DFT results

According to DFT-r2SCAN, a NaCl-type ZrSe(210) slab (remark: perhaps lowered by a distortion) has a surface energy per unit area of 0.19 J/m^2.
At the DFT-r2SCAN level, a tetragonal Li₂BaPd₂(110) slab (I4/mmm) shows a surface energy per unit area of 0.70 J/m^2.
At the DFT-PBE level, a cubic La₃Al(100) slab (Pm3̄m) shows a surface energy per unit area of 0.80 J/m^2.
According to DFT-r2SCAN, a cubic Li₂AuSn(331) slab (F4̄3m) has a surface energy per unit area of 0.74 J/m^2.
At the DFT-r2SCAN level, an orthorhombic Sr₃Pd₂As₃(010) slab (Cmcm) shows a surface energy per unit area of 0.64 J/m^2.
At the DFT-PBE level, a cubic BaIrP(210) slab (P2₁3) shows a surface energy per unit area of 0.86 J/m^2.
At the DFT-r2SCAN level, a cubic Pt₃Al(110) slab (Fm3̄m) (remark: perhaps lowered by a distortion) shows a surface energy per unit area of 1.45 J/m^2.
According to r²SCAN+rVV10, the (111) surface plane of cubic YO (yttrium monoxide) (Fm3̄m) has a surface energy per unit area of 1.03 J/m^2.
At the r²SCAN+rVV10 level, a tetragonal Na₂Y₈Au₉(001) slab (I4/mmm) shows a surface energy per unit area of 0.29 J/m^2.
According to DFT-PBE, a Heusler Ni₂ZrGa(331) slab (Fm3̄m) (no spin) has a surface energy per unit area of 1.73 J/m^2.
At the DFT-PBE level, a hexagonal BaAgGe(101̄3) slab (P6₃/mmc) shows a surface energy per unit area of 0.60 J/m^2.
According to DFT-r2SCAN, a tetragonal CaMg₂PdSi(001) slab (I4/mmm) has a surface energy per unit area of 0.57 J/m^2.
At the DFT-r2SCAN level, a hexagonal YRh₃B₂(101̄1) slab (P6/mmm) shows a surface energy per unit area of 1.89 J/m^2.
At the r²SCAN+rVV10 level, an orthorhombic TlCaI₃(001) slab (Cmcm) shows a surface energy per unit area of 0.26 J/m^2.
At the DFT-r2SCAN level, the (100) surface of Nb4BeAs (P4/mcc) (another cut) shows a surface energy per unit area of 2.23 J/m^2.
According to DFT-PBE, the (001) surface of Ir2GaB2 (I4/mmm) has a surface energy per unit area of 1.45 J/m^2.